amorphous In-Ga-Zn oxide (In:Ga:Zn = 3:2:1), Zn atom (bonded to 4 O; 4.00 Å from the defect) at an O vacancy holding one H (charge +1; as H on metal; the missing O was bonded to 2 In, 1 Ga and 1 Zn; nearest metals Ga at 1.8 Å, Zn at 2.1 Å, In at 2.2 Å, In at 2.5 Å and In at 3.4 Å)
functional: r2SCAN
remark: not checked against measurements; a learned potential made the glass; without the cell's charged background, about 0.2 eV higher per unit of positive charge; with the core hole its sign may differ
initial-state Zn 1s binding-energy shift (relative to its element's mean in the defect-free film): 0.13 eV
initial-state Zn 1s binding-energy shift (relative to the same atom without the defect): -0.02 eV

amorphous In-Zn-O with In:Zn = 1:1, Zn atom (neighbours O at 1.86, 1.87 and 1.95 Å; nearest metal Zn at 2.56 Å; 2.09 Å from the defect) at an O vacancy (charge +2; the missing O was bonded to 1 In and 2 Zn; nearest metals Zn at 2.1 Å, Zn at 2.1 Å, In at 2.5 Å, In at 3.4 Å and Zn at 3.5 Å)
functional: r2SCAN
remark: not checked against measurements; a learned potential made the glass; without the cell's charged background, about 0.2 eV higher per unit of positive charge; with the core hole its sign may differ
initial-state Zn 1s binding-energy shift (relative to its element's mean in the defect-free film): 1.21 eV
initial-state Zn 1s binding-energy shift (relative to the same atom without the defect): 1.45 eV